Calculated properties

| compound | symmetry | functional | intensity reflection coefficient at 450 nm [%] | intensity reflection coefficient at 550 nm [%] | intensity reflection coefficient at 633 nm [%] | intensity reflection coefficient at 650 nm [%] |
|---|---|---|---|---|---|---|
| Zr3Rh2Si3 | Cmcm | DFT (r2SCAN) | 47 | 47 | 49 | 50 |
| Sc2AsP | P63/mmc, hexagonal | DFT (r2SCAN) | 42 | 40 | 40 | 40 |
| Zr6Tl2H | Fm-3m, cubic | DFT (r2SCAN) | 48 | 55 | 55 | 55 |
| Sr2Rh3PtGe4 | P-4m2, tetragonal | DFT (r2SCAN) | 42 | 48 | 60 | 63 |
| Zn2InAs2 | P-3m1, trigonal | DFT (r2SCAN) | 49 | 49 | 50 | 50 |
| CaLaNiAu | Amm2, orthorhombic | DFT (r2SCAN) | 51 | 55 | 55 | 56 |
| Ti2IrPd2PtAl2 | P-4m2, tetragonal | DFT (r2SCAN) | 40 | 41 | 40 | 42 |
| PdCu2Ga8 | C2/m, monoclinic | DFT (r2SCAN) | 77 | 79 | 79 | 79 |
| Y2RhPt3Si4 | P-4m2, tetragonal | DFT (r2SCAN) | 42 | 43 | 49 | 50 |
| PtRh2S4 | Fd-3m, cubic | DFT (r2SCAN) | 48 | 46 | 48 | 48 |
| NbRhIrGa | I-4m2, tetragonal | DFT (r2SCAN) | 56 | 53 | 52 | 52 |
| NiRuAl2 | P4/mmm, tetragonal | DFT (r2SCAN) | 40 | 43 | 52 | 53 |
| YAgGa3 | I-4m2, tetragonal | DFT (r2SCAN) | 55 | 53 | 54 | 55 |
| Pd4Zn | Fdd2 | DFT (r2SCAN) | 58 | 62 | 62 | 62 |
| Sc3Rh2Zn | P4/mmm | DFT (r2SCAN) | 35 | 45 | 54 | 54 |
| La4RhPSe2 | P2/m, monoclinic | r2SCAN+rVV10 | 36 | 34 | 33 | 33 |